First-principles data

* RuAl (Pm-3m), Sn on Al's site, rich limits set by the pure elements or spontaneous vacancies, ignoring other compounds: PBEsol on r2SCAN geometries (remark: not checked against measurements) dissolution energy of Sn from bulk Sn (Ru-rich) -0.10 eV, dissolution energy of Sn from bulk Sn (Al-rich) 1.15 eV